First-principles data

Calculations on YZrTe2 (No. 164) with r²SCAN+rVV10 yield a net moment of 0.00 μB per atom. With HSE06 + SOC, we obtain for In0.75Ga0.25As0.4375P0.5625/In0.5Al0.5As0.75P0.25 on InP(001) an electron barrier from the first layer into the second of 0.478 eV, a hole barrier from the first layer into the second of 0.111 eV, a calculated first layer's gap of 0.999 eV and a calculated second layer's gap of 1.59 eV. With r²SCAN+rVV10 with HSE06 band edges, we obtain for a Xe(110)/Ca2Si(011) stack a valence offset (film less substrate) of -5.95 eV and a conduction offset (film less substrate) of 0.343 eV. With r²SCAN+rVV10 with HSE06 band edges, we obtain for an Au(100)/NaCl(100) Schottky contact (remark: this method failed a lab check: a barrier's change between two metals on one substrate) an electron barrier of 3.30 eV and a hole barrier of 3.38 eV.